First-principles data

Compound & Case & Method & Remark & Change in oxygen K-edge X-ray absorption onset energy from that of the same atom without the defect [eV] & Centre-of-gravity shift of the O K-edge absorption spectrum with respect to the same atom in the defect-free cell [eV] \\
\hline
InGaZnO$_4$ in the amorphous phase & O atom (neighbours Ga at 1.85 Å (which has 4 O), In at 2.19 Å (6 O), In at 2.23 Å (6 O), In at 2.63 Å (6 O); 3.93 Å from the defect) at an O vacancy (charge +2; the missing O was bonded to 2 Ga and 1 Zn; nearest metals Ga at 2.3 Å, Zn at 2.4 Å, Ga at 2.4 Å, Ga at 3.1 Å and In at 3.5 Å) & r2SCAN with a full core hole & such values missed their lab check; a learned potential made the glass & 0.41 & -0.14 \\